DFT-PBEsol gives Mg₁₀Si₃O₁₄(OH)₄ [#34] an E_form of -2.56 eV atom⁻¹. When Mg10Si3O14(OH)4 (superhydrous B, Pnnm) is measured, the formation enthalpy is -9328 kJ/mol (298 K, drop-solution calorimetry). revTPSS gives Mg2Pb [Fm-3m] an E_form of -0.03 eV atom⁻¹. Measurements on Mg2Pb (Fm-3m) find a formation enthalpy of -52.72 kJ/mol, or -0.1821 eV/atom. LAK predicts that BaTiSi₃O₉ [#188] has an E_form of -3.21 eV atom⁻¹. HSEsol predicts that Heusler Pd2ZrAl [Fm-3m] has an E_form of -0.95 eV atom⁻¹.